sapphire (Al₂O₃), native O interstitial (Oᵢ), charge -1, spin 1/2, about C2 symmetry, nucleus: Al with 7 O at 1.85 to 2.14 Å, 1.85 Å from the atom with the most spin, mean of 2 alike by r2SCAN on HSE06 geometries (remark: this charge is never the stable one; the isotropic part lacks core polarization) → isotropic ²⁷Al hyperfine coupling a -27.8 MHz, axial ²⁷Al hyperfine coupling b (A∥ = a + 2b) 0.75 MHz
wurtzite AlN, O in an interstitial position (Oᵢ), charge -1, spin 1/2, about Cs symmetry, nucleus: Al with 4 N at 1.84 to 1.89 Å, 3.68 Å from the atom with the most spin, mean of 2 alike by r2SCAN on HSE06 geometries (remark: this charge is never the stable one; the isotropic part lacks core polarization) → isotropic ²⁷Al hyperfine coupling a 1.84 MHz, axial ²⁷Al hyperfine coupling b (A∥ = a + 2b) 1.15 MHz